Compound & Symmetry & Case & Functional & Remark & Result \\
\hline
p(2×2) asymmetric-dimer phase of clean Si0.5Ge0.5(100) & - & surface Si atom (bonded to Si and 2 Ge, and to Ru of the adsorbate; 0.4 Å below the adsorbate-free surface's top heavy atom) beside intact adsorbed Ru(EtCp)2, coverage 0.82 × 10¹⁴ cm⁻² & r2SCAN on r2SCAN+rVV10 geometries & one random arrangement of the alloy; partly dissociated, with a bond stretched by over 18% & atoms-in-molecules (AIM) charge on Si in the ground state 0.26 e; final-state partial charge on Si from Bader analysis, including the charge of the core hole -0.63 e \\
a-InZnO (In:Zn = 1:3) & - & In atom (bonded to 5 O; 3.95 Å from the defect) at interstitial H (charge -1; as H on metal; nearest metals Zn at 1.7 Å, In at 1.9 Å, Zn at 2.2 Å, In at 2.5 Å and Zn at 2.9 Å) & r2SCAN & such values missed their lab check, which had only other elements; a learned potential made the glass; usually not the lowest form at this charge & ¹¹⁵In quadrupolar coupling constant C_Q 176 MHz; asymmetry parameter η of the electric field gradient tensor 0.82 \\
amorphous multicomponent oxide with In, Ga and Zn cations in a mole ratio of 3:1:1 & - & Ga atom (neighbours O at 1.86, 1.90, 1.93, 2.00 and 2.05 Å; nearest metal In at 3.10 Å), pristine, quenched model 5 & LAK ΔSCF on r2SCAN geometries & not checked against measurements; a learned potential made the glass & gallium 2p core-level binding energy minus its mean value in the film without defects 0.09 eV \\
ZrSe2/Ga2Se3 heterobilayer with polar α-In2Se3-type Ga2Se3 & - & 1×1 on 1×1 cells, the polar layer strained to fit & r2SCAN+rVV10 & not checked against measurements & magnitude of the electrostatic potential step across a lone α-In2Se3-type Ga2Se3 layer on this lattice 1.272 V \\
β-Si3N4(10-10) with surface densities of 4.5 nm⁻² for NH2 and 4.5 nm⁻² for NH & - & gain peak (mostly the bend of NH bonded to two Si) in the infrared difference spectrum (after less before, reacting groups only, field normal to the surface, 20 cm-1 line width) of the step N-H* + HfCl4 → N-HfCl3* + HCl, A_cell = 1.3 nm² & r2SCAN+rVV10 & such values missed their lab check in r2SCAN+rVV10; the product may have lower forms & wave number (harmonic) 1146 cm⁻¹ \\
elementary step SiBrI3* + * → SiBrI2* + I* on Mo5Si3(110) with Si termination & - & - & RPBE//rev-vdW-DF2 & not checked against measurements & reaction energy for separately adsorbed reactants and products -0.36 eV \\
elementary step SiH2Cl2* → SiHCl2* + H* on TaSi2(10-12) (Si termination) with N(CH3)2 pre-adsorbed at 3.9 per nm² & - & lateral cell area: 1.53 nm² & rev-vdW-DF2 & this method missed its lab check on clean surfaces' barriers; the layer rearranges into a higher form than its reference, and a lower one may exist; the surface itself rearranges; getting through the layer probably has a higher barrier & reverse barrier referenced to the products adsorbed separately 0.38 eV \\
(10-14) surface of CoCl2 with one extra CoCl2 unit & - & reaction Co* + Cl* + HI(g) → CoI* + HCl(g) at the added Co atom (originally bonded to 4 Cl), A = 1.49 nm² per surface cell & r2SCAN+rVV10 & not checked against measurements & ligand uptake energy (negative = exothermic) -0.31 eV \\
adsorbate-free Ru(10-10) surface & - & ordered monolayer of the amine C12H27N (R-NH2 → RNH2*, R = dodecyl), packing density 4.36 molecules/nm², 1 per supercell & rev-vdW-DF2 & this kind of calculation missed its lab check & d_SAM (top uncoated-surface atom to top adsorbate atom, excl. H) 14.1 angstrom \\
quartz (O2Si) & #154 & Na–Ge complex (Na_i–Ge_Si), overall spin moment 1 μB when the defect charge is 0, 0 μB when it is -1, metastable arrangement when it is 0 & HSE06 & it has rearranged away from the named sites; one charge is never the lowest (negative U); such values missed their lab check & relaxation energy in charge state 0, from the equilibrium geometry of charge state -1 1.32 eV; dimensionless Huang–Rhys coupling constant S for the defect relaxing in charge state 0 from its charge -1 geometry 34; 1D effective phonon energy ħΩ, charge 0, 0/-1 CCD 31 meV; relaxation energy in charge state -1, from the equilibrium geometry of charge state 0 1.42 eV; dimensionless Huang–Rhys coupling constant S for the defect relaxing in charge state -1 from its charge 0 geometry 37; 1D effective phonon energy ħΩ, charge -1, 0/-1 CCD 32 meV \\
a-InZnO (In:Zn = 1:5) & - & Zn atom (with a share of the trapped electrons; neighbours O at 1.98, 2.05 and 2.12 Å; nearest metal Zn at 2.37 Å; 2.39 Å from the defect) at interstitial H (charge -1; as a hydroxyl; nearest metals Zn at 2.4 Å, Zn at 2.5 Å, Zn at 2.7 Å, Zn at 2.8 Å and Zn at 2.8 Å) & LAK on r2SCAN geometries & such values missed their lab check; a learned potential made the glass; it may ionize in a larger cell; metals trap two of the electrons, and in HSE06 such forms are almost never as stable as charge +1 & C_Q (e²qQ/h) of ⁶⁷Zn 24.5 MHz; asymmetry parameter η of the electric field gradient tensor 0.40 \\
adsorbate-free Nb(110) surface & - & ordered monolayer of the phosphonic acid C6H7O3P (R-PO(OH)2 → RPO3H* + ½ H2, R = phenyl), packing density 3.72 molecules/nm², 2 per supercell & rev-vdW-DF2 & not checked against measurements; a ring has leant over, and binds through its carbons; a proton has passed between the heads, so the equation gives their average form & reaction energy per molecule relative to the uncoated surface and gas-phase molecules (negative = favorable) -3.72 eV; area-normalized reaction energy with respect to the uncoated substrate and the vapor (negative values favorable) -13.9 eV/nm² \\
rutile TiO2 & P42/mnm & Os on Ti's site, charge +3, spin 1/2, about D2h symmetry, nucleus: Ti with 6 O at 1.85 to 2.07 Å, 3.07 Å from the atom with the most spin, mean of 2 alike & r2SCAN on HSE06 geometries & hardly checked against measurements for such a metal; in a test radical the isotropic part was over 25% off the all-electron value & ⁴⁷Ti Fermi contact term a_iso -14.1 MHz; axial component of the ⁴⁷Ti hyperfine tensor, (A∥ − a_iso)/2 -1.62 MHz \\
(111) surface of copper, initially bare, with 13.7 hydrogen atoms added per square nanometer & - & recoil ejection of H from the surface, outward normal impulse on an outermost hydrogen atom bound to the surface via 3 copper neighbors, recoil energy 2.76 eV, one trajectory in a 0.66 nm² simulation cell at 0 K & r2SCAN molecular dynamics & - & vertical rise Δz of H at 2.42 fs 0.54 angstrom; vertical rise Δz of H at 5.38 fs 1.06 angstrom; vertical rise Δz of H at 9.9 fs 1.58 angstrom; vertical rise Δz of H at 15.62 fs 2.01 angstrom \\
a-InGaO (In:Ga = 1:5) & - & O atom (of a hydroxyl; neighbours Ga at 1.84 Å (which has 4 O), Ga at 1.95 Å (4 O); H at 1.002 Å; 1.0 Å from the defect) at an O vacancy holding two H (charge +2; as one H on metal and a hydroxyl; the missing O was bonded to 3 Ga; nearest metals Ga at 1.8 Å, Ga at 2.1 Å, Ga at 2.1 Å, Ga at 3.1 Å and Ga at 3.6 Å) & HSE06 ΔSCF on r2SCAN geometries & a learned potential made the glass; without the cell's charged background, about 0.2 eV higher per unit of positive charge & oxygen 1s core-level binding energy minus its mean value in the film without defects 1.54 eV \\
HNMe2 adsorbed on chlorinated α-Al2O3(0001), with 5.1 terminal Cl and 5.1 bridging OH per nm² & - & coverage 0.73 per nm², reacted: C2H8N (with H from the surface, unbound) & rev-vdW-DF2//r2SCAN+rVV10 & not checked against measurements; other products may be lower & adsorption energy of the reacted state relative to the gas-phase molecule (negative if exothermic) -2.03 eV \\
Ga replacing Si near the interface of SiO2 on the polar Al0.25Ga0.75N surfaces & - & a-SiO2, 6.0 Å from interface 1 on metal-polar Al0.25Ga0.75N(0001), site with 4 O neighbours & HISS & one site in one model; includes a wider rearrangement of the stack; involves a charge at which the stack's own anions bond to each other; the same calculation in HSE06 missed its lab check & Hubbard U of the defect level, U_eff, with q = 0 as the middle charge state 0.28 eV \\
Zn2SnO4 (P4122) doped with 3.1×10^21 cm^-3 In on Zn sites (12.5% substitution) & - & neutral dopants periodically arranged on sites of symmetry 2 with 4-fold oxygen coordination, undoped lattice constants from r2SCAN, SOC omitted & HSE06 on r2SCAN geometries & this method missed its lab check; another form is close in energy, and other methods may prefer it & optical (conductivity) effective mass of electrons 0.534 m₀; unscreened plasma frequency 2.82 eV \\
hexagonal MoSi2(10-11) surface (Si-terminated) containing one Pd-on-Mo point defect at a depth of 2.4 Å & - & - & BEEF-vdW on rescaled rev-vdW-DF2 geometries & the same calculation in rev-vdW-DF2 missed its lab check on pure metals & E_f(Pd_Mo) with respect to solid Pd and Mo 0.88 eV; segregation energy ΔE_seg referenced to a like site 4.6 Å beneath the surface (negative values favour this site) -0.65 eV \\
regular Al-O bond near the interface of Al2SiO5 on GaN(0001) & - & 1.4 Å into the amorphous Al2SiO5 from interface 1, the Ga face, (0001), of GaN against Al2SiO5, total charge 0, reaction: among the atoms of Al-O + HF, a step that breaks O-H, O-Al, O-Al, Al-F, Al-O and Al-F and forms O-H, Al-O, Al-F and Al-O & RPBE & one path at one site in one model; an end point may not be fully relaxed; the path dips below its end; not checked against measurements & EFS − E(site⁰) − E(HF, gas) 1.48 eV \\
cubic O3Sc2 & - & Zr–F complex (ZrSc–FO), charge 0, on the Sc site with 6 O at 2.08 to 2.16 Å, atom: O with 3 Sc at 2.13 to 2.17 Å, 1 Zr at 2.15 Å and 1 F at 2.76 Å, 2.2 Å from the defect & PBEsol ΔSCF on r2SCAN geometries & such values missed their lab check & EB(O 1s) − EB(O 1s, perfect crystal) 0.33 eV \\
B diffusion along the coincidence interface of Rh(111) with two sheets of graphene & - & matched at 13:16 surface cells, rotated by 13.9°, graphene strained by -1.6% and -1.6% & RPBE+D4 & the same calculation in r2SCAN missed its lab check; an idealized interface; its electronic state is unsure; its dispersion energy is unsure & substitutional boron energy relative to the most stable boron state there 1.50 eV; energy difference between interstitial B and the most stable state of B there 0.00 eV \\
wurtzite GaN & P63mc & P on N's site next to a vacancy of N, charge 0, Cs symmetry, local vibrational mode: the 3rd highest of 3, in a phonon gap & HSE06 at r2SCAN's lattice & its lab check passed, but had no case like this & wave number within the harmonic approximation 448 cm⁻¹ \\
bare C54-TiSi2(001) & - & F atom (bonded to C; one of 7 alike) of intact adsorbed octafluorocyclobutane, coverage 0.64 per nm² & r2SCAN on r2SCAN+rVV10 geometries & the thin slab distorts; the surface is metastable, as it has a lower form; at best metastable, as a reacted form is lower; a charge-transfer final state, so the main line may lie higher & final-state partial charge on F from Bader analysis, including the charge of the core hole 0.00 e; adsorbate Bader electron gain in the core-hole state (overstates charge transfer) 0.87 \\